Calculated properties

monoclinic Al6Ni2Co3Rh (C2/m) by PBEsol => net moment 0.10 μB per atom
rhombohedral InSr2NaBr6 (R3), neutral v_Sr (site 1 of 2), 30 atoms per supercell, pure elements as reference by HSE06 => defect formation energy 5.08 eV